Calculated properties

compound & case & method & result \\
\hline
diamond (C) & Cr(C) center, minimum-energy configuration at every charge state & DD-r²SCAN & triply degenerate eigenvalue of the elastic dipole tensor (q = 0, > 0 for dilatation of the crystal) 29.0 eV \\
zinc-blende GaAs & Ga(As) center, minimum-energy configuration at every charge state & hybrid DFT (HSE06) & triply degenerate eigenvalue of the elastic dipole tensor (q = -2, E_F = E_v, > 0 for dilatation of the crystal) 3.1 eV \\